First-principles data

Calculations on V_Sc^× (8-fold site) in rhombohedral ZnPt2IrSc4 [R-3m] (32-atom host supercell) with r2SCAN+SOC yield a DOS near EF (about ±0.4 eV) of 0.428 states/eV per atom.
With AM05, we obtain for rhombohedral Fe2Sb3 [R-3c] a net magnetization of 0.16 μ_B/atom.
Calculations on the (100) orthorhombic PtCaGe surface [Imm2] (6.5 Å thin film) with PET-OMAD-S (machine-learned potential) yield a surface energy σ of 1.11 J/m^2.
With PBEsol+DMFT, we obtain for tetragonal Pt4Ni3Co [I4/mmm] a maximum PM-phase persistent d-shell moment of 1.334 μB, a maximum short-time (τ = 0) d-shell moment of 1.818 μB and a QP mass enhancement of 2.042.
With HSE06, we obtain for the (100) orthorhombic BeGeN2 surface [Pna21] (7.7 Å thin film) an electron affinity of 3.52 eV.
With PBEsol, we obtain for monoclinic HgRbBr3 [C2/m] a mean atomic volume of 36.1 Å^3/atom.
Calculations on the (100) tetragonal Co2ZrAs2 surface [P4/nmm] (5.9 Å thin film) with r²SCAN yield a net magnetization of 0.27 μ_B/atom.
With r²SCAN, we obtain for a neutral V-on-Pt antisite (site 2 of 3) in VPt5Ni6 [Immm] (36-atom cell) a mean outward displacement of first-shell atoms from the defect site of -0.051 Å and a largest displacement magnitude among host-lattice atoms of 0.093 Å.
Calculations on the (10-10) trigonal Cu2YbLiP2 surface [P-3m1] (10.2 Å thin film) with r²SCAN (remark: doubtful) yield a work function φ of 4.96 eV.
Calculations on monoclinic PtSn4S3Se7 [Cm] with SCAN+rVV10 (remark: doubtful: differences from other cells or methods may come from unequal k-meshes, smearings or other settings) yield a hole effective mass mh* harmonically averaged over directions of 0.630 m₀.
With GFN1-xTB (tight binding), we obtain for Ta_Nb (site 2 of 3) in monoclinic WNb3S8 [Cm] (1/9 substitution) a DOS near EF (about ±0.4 eV) of 0.728 states/eV per atom.
Calculations on the (100) orthorhombic Ni5Mn surface [Cmmm] (5.2 Å thin film) with vdW-DF-cx (remark: doubtful: it includes the strain energy of another functional's geometry) yield a surface energy σ of 3.02 J/m^2.
With AM05, we obtain for Ge_i^× in hexagonal Nb5Ge3 (32-atom host supercell) a DOS near EF (about ±0.4 eV) of 0.614 states/eV per atom.
Calculations on Ba_K in monoclinic Cu2KRb3P2 [Pm] (1/6 substitution) with r²SCAN yield a computed widest DOS gap near the Fermi level EF of 1.198 eV and a computed highest occupied to lowest unoccupied eigenvalue gap of 0.000 eV.
With r2SCAN+D3(BJ), we obtain for O_i^× in orthorhombic TiBr2I [Amm2] (32-atom host supercell) a largest displacement magnitude among host-lattice atoms of 1.370 Å.
Calculations on Fe substituting for Pt in Ca2Pt3Sn [R-3m] (1 in 12) with LDA (remark: doubtful: it includes the strain energy of another functional's geometry) yield a substitution energy of 1.74 eV.
With PBEsol, we obtain for Sr_Ba in monoclinic CoBaSO [P21/m] (1/8 substitution) a substitution energy of 0.11 eV.
Calculations on monoclinic Sc5B [C2/m] with r²SCAN yield a DOS near EF (about ±0.4 eV) of 1.303 states/eV per atom.
Calculations on the (100) tetragonal GeSi3 surface [P-4m2] (film thickness: 5.8 Å, termination: H) with HSE06 yield a computed energy gap of 2.08 eV.
With LDA, we obtain for V_In^× (site 4 of 4) in tetragonal SnIn9Mg2 [P4/mmm] (24-atom host supercell) a DOS near EF (about ±0.4 eV) of 0.458 states/eV per atom.
With r²SCAN, we obtain for V_Au^× (site 3 of 5) in orthorhombic Au5Ta [Amm2] (tantalum-rich, 36 atoms/cell) a defect formation energy of 0.29 eV.
Calculations on the (100) orthorhombic CuPd6Fe2 surface [Fmmm] (5.8 Å thin film) with r²SCAN yield a DOS near EF (about ±0.2 eV) of 0.583 states/eV per atom and a maximum spin magnetic moment on a single atom of 3.615 μB.
With LDA, we obtain for Ru_Sn^× in tetragonal Ru2GeSn [P4/mmm] (32-atom host supercell) a DOS near EF (about ±0.4 eV) of 0.517 states/eV per atom.
With HSE06, we obtain for Ag substituting for Pd (site 2 of 5) in HfPd12In3 [P4/mmm] (1 in 24) a DOS near EF (about ±0.4 eV) of 0.311 states/eV per atom.